Calculated properties

| Formula | Space group | Case | Method | Remark | Result |
|---|---|---|---|---|---|
| elemental bismuth-I | - | cadmium on a lattice site, 1/32 substitution | SCAN+rVV10 | - | DOS near EF (about ±0.4 eV) 0.291 states/eV per atom |
| LaAg9Zn3 | P-1 | - | BEEF-vdW | - | DOS near EF (about ±0.4 eV) 0.411 states/eV per atom |
| Ca5AuZn4 | P4/mmm | (110) slab, slab thickness = 5.1 Å | PET-MAD-S 1.6 (machine-learned potential) | - | surface formation energy 0.68 J/m² |
| TaNb2WS8 | Pmm2 | - | r²SCAN+D3(BJ) | - | atomic volume 19.1 Å³/atom |
| WCo2Pt | I-4m2 | (100) slab, slab thickness = 3.7 Å | HSE | - | DOS near EF (about ±0.2 eV) 0.410 states/eV per atom; spin polarization P close to the Fermi level 26.68 %; maximum local spin moment 2.056 μ_B |
| IrPd3Al4 | R3 | silver on the iridium site, 1/4 substitution | HSE03 | - | DOS near EF (about ±0.4 eV) 0.296 states/eV per atom |
| L1₁-ordered PtCu | - | germanium on the platinum site, 1/16 substitution | HSE | - | DOS near EF (about ±0.4 eV) 0.361 states/eV per atom |
| Nb2Cu | P4/nmm | (100) slab, slab thickness = 8.1 Å | HSE | doubtful: it includes the strain energy of another functional's geometry | surface formation energy 2.32 J/m² |
| CaGa4O7 | C2/c | - | PBEsol+D3 | doubtful: it includes the strain energy of another functional's geometry | formation energy from the elements -2.19 eV/atom |
| In5NP4 | I-4 | arsenic on the phosphorus site, 1/16 substitution | r²SCAN | - | lattice parameter a 9.042 Å; lattice constant c 5.731 Å; average distance from the dopant site to its 4 nearest neighbors 2.615 Å; volume change per atom 0.495 % |
| CoNi2Au3Sn6 | C2/m | (100) slab, slab thickness = 19.0 Å | LDA | - | computed Eg 0.00 eV |
| BaFeP | P4/nmm | neutral barium vacancy, 24-atom simulation cell, with respect to the elemental phases | TM | doubtful: it includes the strain energy of another functional's geometry | formation energy 2.35 eV |
| Si8C7Ge | F-43m | boron on the carbon site (site 2 of 2), 1/28 substitution | r²SCAN | doubtful | total spin moment ms of the cell 0.266 μ_B; maximum local spin moment 0.020 μ_B |
| Mo2Cr | P-3m1 | - | SOGGA | - | DOS near EF (about ±0.2 eV) 0.705 states/eV per atom; mean carrier speed at the Fermi energy 5.935 10⁵ m/s |
| VPd7 | I4/mmm | (100) surface, 9.7 Å film | GGA-PBEsol | - | computed Eg 0.00 eV |
| SrYAuSe3 | P2_1/m | (010) slab, slab thickness = 8.2 Å | GGA-PBEsol | - | surface formation energy 0.60 J/m² |